First-principles data

Crystal	Space group	System	experimental value	Method	Result
Hg₂CuAuSi₂	F222	under an applied pressure of 10 GPa	-	DFT (PBEsol)	calculated band gap 0.0 eV
lithium bisulfide (LiHS)	Ama2	-	LiHS (phase not stated): formation enthalpy -254.4 kJ/mol	SevenNet-0 (machine-learned potential)	formation energy -0.8 eV per atom
zinc-blende cadmium(II) telluride	F4̄3m	[001] axis strained uniaxially by -1%	-	PET-OMAD-S (machine-learned potential)	lowest optical phonon at the zone centre (negative if imaginary) 143.3 cm⁻¹
Mg4ZrN4	P-43m	-	-	PET-MAD-S 1.6 (machine-learned potential)	volume 13 Å³ per atom
Al₆Cu₂CoMn₃	P4/mmm	under an applied pressure of 5 GPa	-	DFT (PBEsol)	net magnetic moment 0.5 μB per atom
CSi₂N₄	P2₁/m	[010] axis strained uniaxially by -1%	-	GFN1-xTB (tight binding)	volume 9 Å³ per atom
Ru₂BiLaO₆	P4/mmm	-	-	PET-OMat-S (machine-learned potential)	volume 13 Å³ per atom
BiSbSe3	-	sheet, +2.4% biaxial strain in its plane	-	SevenNet-l3i5+D3(BJ) (machine-learned potential)	energy relative to the unstrained cell 6.654 meV/atom; mean in-plane stress, positive in tension 1.496 N/m
AlGa₂N₃	P6₃mc	-	-	DFT (PBE)	volume 11 Å³ per atom
33R-carborundum	-	[0001] axis strained uniaxially by +1.6%	-	Tersoff (force field)	energy relative to the unstrained cell 4.387 meV/atom; uniaxial stress, positive in tension 8.632 GPa
scandium sesquioxide (Sc₂O₃)	R3̄c	-	Sc2O3 (bixbyite, Ia-3): static permittivity 14	DFT (PBEsol)	static dielectric constant 20
SnTiCa₂O₆	P4mm	-	-	DFT (PBEsol)	density 4.554 g/cm³; mean distance to the nearest neighbour 2.033 Å; lattice constant a 3.901 Å; mean distance from the Ca site to its first shell of neighbours 2.701 Å
ordered Cd₀.₂₅Zn₀.₇₅O	Cm	[100] axis strained uniaxially by +1%	-	PET-OMAD-S+D3(BJ) (machine-learned potential)	energy relative to the unstrained cell 0.333 meV/atom; uniaxial stress, positive in tension 0.851 GPa
ReMoTe₄	P6̄m2	-	-	rev-vdW-DF2	volume 26 Å³ per atom
BiSbSe₄	Cmcm	-	-	DFT (PBEsol)	formation energy 0.0 eV per atom
IrNiSi	F-43m	-	-	DFT (PBE)	density of states at the Fermi level 0.863 states/eV per atom; mean Fermi velocity 3.522 10⁵ m/s